Ga1 N1, Re dopant on a Ga site (Re_Ga), charge 0, atom: Ga with 4 N at 1.95 to 1.99 Å, 5.0 Å from the defect; PBEsol ΔSCF on r²SCAN geometries (remark: such values missed their lab check, which had only other elements; less sure, as charge may have moved towards the hole); Ga 2p core-level binding energy shift from the defect-free crystal 0.11 eV
the gas-phase abstraction Ta(CH3)3Cl2 + F → Ta(CH2)(CH3)2Cl2 + HF; collision theory for hard spheres 5 Å across (remark: not checked against measurements; no saddle was found, and the real rate may be far lower; the pair may be trapped as a complex); log10 k∞ at 100 °C (upper limit, k∞ in cm³ molecule⁻¹ s⁻¹) -9.3; log10 k∞ at 200 °C (upper limit, k∞ in cm³ molecule⁻¹ s⁻¹) -9.2; log10 k∞ at 300 °C (upper limit, k∞ in cm³ molecule⁻¹ s⁻¹) -9.2; log10 k∞ at 400 °C (upper limit, k∞ in cm³ molecule⁻¹ s⁻¹) -9.2
C1 Ti1 in Fm-3m, N_i migration, at rest N takes a site of C and pushes that atom out, under 1 bar of N2, as if the solution stayed dilute and no compound formed; r²SCAN+rVV10 + harmonic transition-state theory on rescaled r²SCAN geometries and vibrations (remark: not checked against measurements; the lowest interstitial has a host atom off its site, which may take a high barrier to reach; in the undisturbed crystal it would dissolve less, bind to vacancies much more strongly and perhaps move faster); log10 P (permeability in atoms/m/s, T = 100 °C) -36.9; log10 P (permeability in atoms/m/s, T = 400 °C) -12.5; log10 P (permeability in atoms/m/s, T = 800 °C) -1.0
Ni1 Si2, type A step (close-packed edge, {100}-type riser) between (111) terraces, fluorite structure, unreconstructed, one layer high; RPBE on rescaled PBEsol geometries (remark: the same calculation in r2SCAN+rVV10 missed its lab check); isolated-step energy per unit length (extrapolated from terrace widths of 5.5 to 15.4 Å) 156.8 meV/Å